First-principles data

Compound  System  Functional  Remark  Result
otherwise Br-covered Si(001)-2×1  reaction Ge2H6(g) → GeH3* + GeH3* (dissociative adsorption) at the two atoms of one dimer (bare Si and bare Si), 2.36 nm² cell  transition-state theory on rev-vdW-DF2//r2SCAN+rVV10  r2SCAN+rVV10 missed its lab check on barriers; a lower path may exist  log10 r (r in s⁻¹ per free site), from the gas phase at 1 Torr and 400 °C 1.1; log10 r (r in s⁻¹ per free site), from the gas phase at 1 Torr and 600 °C 1.2; log10 r (r in s⁻¹ per free site), from the gas phase at 1 Torr and 800 °C 1.3; log10 r (r in s⁻¹ per free site), from the gas phase at 1 Torr and 1000 °C 1.4; log k (base 10, s⁻¹) referenced to the adsorbed state, T = 400 °C 7.3; log k (base 10, s⁻¹) referenced to the adsorbed state, T = 600 °C 8.4
amorphous SiO2 with 1.4 × 10¹⁴ free OH groups/cm²  etch step (*O)2SiF2 + HF(g) → (*O)SiF3 + *OH (HF breaking the Si-O back bond, with a neighbouring group of the surface as the proton's relay; once the site has reacted with 1 HF), at the Si that starts bonded to F at 1.58, F at 1.58, O at 1.59 and O at 1.60 Å, whose 1.60 Å bond breaks, 1.45 nm² cell  transition-state theory on HSE06-D3(BJ)//r2SCAN+rVV10 with a ωB97M-V cluster correction  r2SCAN+rVV10 missed its lab check on barriers; one patch of a glass that a learned potential made; one site of one small amorphous model; other bonds change too; the surface is metastable, as it has a lower form  log₁₀ of the barrier-crossing rate (s⁻¹ per free site) from the gas phase at 25 °C and 1 Torr -14.2; log₁₀ of the barrier-crossing rate (s⁻¹ per free site) from the gas phase at 250 °C and 1 Torr -6.7; log₁₀ of the barrier-crossing rate (s⁻¹ per free site) from the gas phase at 600 °C and 1 Torr -2.7; decadic logarithm of the barrier-crossing rate constant in s⁻¹ from the adsorbed state at 25 °C -10.5; decadic logarithm of the barrier-crossing rate constant in s⁻¹ from the adsorbed state at 250 °C -0.6; decadic logarithm of the barrier-crossing rate constant in s⁻¹ from the adsorbed state at 600 °C 4.7